## Sn₃HgPb₂S₆ in P3̄1m
r2SCAN meta-GGA results
remark: doubtful: the cell and its end members may not have kept one structure
ΔH_mix relative to SnHgS₂ (P3̄m1) and SnPbS₂ (P3̄m1): 57.83 meV per atom